Computed values

cubic Sn3Y4 [I-43d] by r²SCAN -> main component V_zz of the EFG tensor at Y -0.85 ×10²¹ V/m², EFG asymmetry parameter η at the Y site 0.00, main component V_zz of the EFG tensor at Sn 7.47 ×10²¹ V/m², EFG asymmetry parameter η at the Sn site 0.00
triclinic V4CrNiO12 [P1] by r2SCAN+U -> N_v at 300 K 1.2e+20 cm⁻³, valence-band separation E_v1 − E_v2 within the VBM spin channel 1.46 eV, energy spacing ΔE between the α- and β-spin valence-band tops 2.27 eV
hexagonal Al3AuSr3Ge2 [P-62m] by r²SCAN -> absolute value of the nuclear quadrupole coupling constant of aluminum 4.49 MHz, highest Al NQR frequency 1.32 MHz, main component V_zz of the EFG tensor at Ge -17.7 ×10²¹ V/m², EFG asymmetry parameter η at the Ge site 0.00, absolute value of the nuclear quadrupole coupling constant of germanium 84.0 MHz, highest Ge NQR frequency 14.0 MHz
monoclinic BaIn2P4O14 [C2/c] by r²SCAN -> m_e* 0.52 m_e